First-principles data

Calculations on Sr₄GeS₅ [I4] (at 2 GPa) with PET-OMat-S (machine-learned potential) yield a V/N of 25.8 A^3/atom.
With DFT (PBEsol), we obtain for gamma-CsPbI₃ (+1% biaxial strain in the (001) plane, other dimensions held) an energy difference ΔE with respect to the unstrained lattice of 0.816 meV per atom and an average in-plane normal stress (+ tensile, − compressive) of 0.288 GPa.
With DFT (PBEsol), we obtain for intermetallic CdLaZnIn₂ [I4̄m2] a lowest ω_opt(Γ) (< 0 if imaginary) of 19.71 cm⁻¹.
Calculations on the rubidium yttrium indium sulfide RbY₂InS₄ [P6̄m2] with DFT-LDA yield a V/N of 24.5 A^3/atom.
With TM, we obtain for the sodium copper vanadium selenide NaCu₂VSe₄ [P4̄2m] (remark: doubtful) a CBM effective mass of 1.65 m_0.
Calculations on Al4S4TeSe [Cm] (-4.5% biaxial strain in the (100) plane, other dimensions held) with rVV10 yield a calculated energy band gap of 0.36 eV.
Calculations on Na₃WO₃F₃ [R3] (-1.2% uniaxial strain along [0001]) with SOGGA11 yield a calculated minimum direct energy gap of 5.175 eV.
Calculations on ThSe₂Cl₂ [C2/m] with r2SCAN+D3(BJ) (remark: without LO-TO splitting) yield a highest Γ-point phonon frequency of 294 cm⁻¹.